Computed values

Compound  Space group  Method  Result
Ca₂SnTe₃ (calcium tin telluride)  P3̄m1  LDA  average electron effective mass 0.42 m₀
PdAuCuSn₂ intermetallic  P3m1  r²SCAN  theoretical density 10.45 g/cc; average distance from each atom to its closest neighbor 2.634 Å; a-axis lattice constant 4.534 Å; unit-cell edge length c 5.395 Å; mean bond length between the Cu site and its 11 nearest neighbours 2.862 Å